Calculated properties

RPBE gives the (001) surface of rock-salt HfC (space group Fm-3m, cubic) (18.6 Å film) (remark: doubtful: it includes the strain energy of another functional's geometry) a surface energy of 1.6 J/m². Measurements on HfC (phase not stated) find a mean surface energy of 2.13 J/m² (1723 K, multiphase equilibrium).

SevenNet-0 (machine-learned potential) gives a neutral vacancy on the lutetium sublattice in LaLuO3 (lanthanum lutetium oxide) (space group P-3m1, trigonal) (30-atom cell, from the pure elements) a formation energy of 12.0 eV.

WC predicts that the (110) surface of CsCl-type RhIn (space group Pm-3m) (13.5 Å film) (remark: doubtful: it includes the strain energy of another functional's geometry) has a surface energy of 1.2 J/m².

PET-OMat-S (machine-learned potential) gives the (111) surface of L12 Pt3Mn (space group Pm-3m, cubic) (4.5 Å film) a surface energy of 1.6 J/m².

GGA-PBE predicts that BaAu2PbO4 (barium gold lead oxide) (space group C2/m, monoclinic) has a shortest distance between two atoms of 1.997 Å.

r²SCAN predicts that a neutral Zr vacancy (site 2 of 2) in Zr4WC5 (space group R-3m) (30-atom cell, from the pure elements) has a formation energy of 9.4 eV.

MACE-MPA-0 (machine-learned potential) gives TaAsP (space group C2/m, monoclinic) a lowest optical phonon at the zone centre (negative if imaginary) of 100.1 cm⁻¹.

GGA-PBE predicts that Sc3CuS3TeSe (space group P-6, hexagonal) has a mean electronic relative permittivity of 6.291 and a long-wavelength refractive index (mean over directions) of 2.508.